{"formula": "the reaction HCOOH* → CHOH* + O* on Rh(211) precovered with 1.7 (MeCp) per nm²", "case": "1.78 nm² cell", "xc": "RPBE//rev-vdW-DF2", "remark": "not checked against measurements; the layer has a lower arrangement that the search missed", "reaction energy relative to isolated adsorbed species, without coadsorbate interactions [eV]": -0.10}